DFT results

alpha-quartz silica, fluorine atom occupying an oxygen lattice site paired with an aluminum atom occupying a silicon lattice site, charge -1, spin 1/2, about C1 symmetry, nucleus: O with 2 Si at 1.61 to 1.65 Å, 1.65 Å from the atom with the most spin by DFT-HSE06 (remark: this charge is never the stable one) → p-orbital spin population in the atom's PAW sphere 0.075 electrons